cubic pyrochlore Ca2Nb2O7, (110) plane strained biaxially by -1%; MACE-MPA-0+D3(BJ) (machine-learned potential); total energy per atom referenced to zero strain: 2.443 meV atom⁻¹; mean in-plane stress (negative in compression): -2.988 GPa
Sc3Al2InN6 (space group P1), P1-type ordering; DFT (PBEsol); ΔE_f: -1.37 eV per atom
MgSc2SnO6 (space group Imm2); LAK; reciprocal of the direction-averaged inverse hole effective mass: 1.334 m_e
1T-HfSe2, under biaxial strain of -4.5% in the (0001) plane, other dimensions fixed; HSE03 (remark: doubtful: the step to a band edge, which was taken from another method's bands, may not hold here); calculated band-gap energy: 0.00 eV; vs lab value: unstrained HfSe2 (CdI2 type, P-3m1): band gap 1.13 eV (indirect, optical absorption)
Nb4W3Mo (space group Pm), (001) plane strained biaxially by -3%; r2SCAN meta-GGA; mean atomic volume: 16.4 Å^3/atom
NaBiSn2O6 (space group P4mm), at 1.5 GPa; DFT (PBE); effective mass of electrons: 0.27 m_e
InB3P4 (space group P-43m), uniaxially strained by +2.4% along [111], zero transverse strain; DFT (PBE); mean nearest-neighbour distance: 2.114 angstrom; shortest bond length from In to its first coordination sphere: 2.377 angstrom; maximum first-shell bond length around indium: 2.383 angstrom
MgZnCl4 (space group P-4m2), -1% uniaxial strain along [110]; rev-vdW-DF2; effective mass of electrons: 0.44 m_e
SnGeS3Se (space group P1); r2SCAN meta-GGA (remark: doubtful); reciprocal of the direction-averaged inverse hole effective mass: 1.020 m_e
G-phase Ti6Ni16Ge7, (110) plane strained biaxially by +3.6%; DFT-LDA; average DOS within approximately ±0.4 eV of the Fermi level: 0.749 states/eV per atom
HfMo2Si2 (space group I4/mmm), using the HfNi2Si2 cell parameters; DFT (PBE); average DOS within approximately ±0.2 eV of the Fermi level: 0.801 states/eV per atom; free-carrier plasma energy averaged over all directions: 5.832 eV; basal-plane Drude plasma energy ħω_p: 5.982 eV; Drude plasma energy ħω_p along the c axis: 5.519 eV; mean ρ_0 × λ over crystal directions: 7.372 10⁻¹⁶ Ω m²; basal-plane resistivity scaling figure of merit (ρ_0λ): 6.622 10⁻¹⁶ Ω m²
YSc2In2N5 (space group Cm); MACE-MPA-0 (machine-learned potential); bulk elastic modulus: 165 GPa
K5AgSe3 (space group P-62m); PET-MAD-S 1.6 (machine-learned potential); ΔE_f: -1.03 eV per atom
TaTiCrC (space group P-3m1); PET-OMat-S (machine-learned potential); shear modulus (VRH average): 56.85 GPa; Hill Young's modulus E_H: 155.8 GPa; C11: 294.6 GPa; C12: 170.7 GPa; C13: 132.4 GPa; C33: 336.0 GPa
Li5SbO5 (space group C2/m), uniaxially strained by +3% along [001], zero transverse strain; DFT (PBE); total energy per atom referenced to zero strain: 5.059 meV atom⁻¹; uniaxial normal stress (compression negative): 4.998 GPa
MgAl2S2Se2 (space group R-3m), (0001) plane strained biaxially by -0.8%; PBE+D3(BJ) (remark: without LO-TO splitting); top zone-centre optical mode: 579 cm-1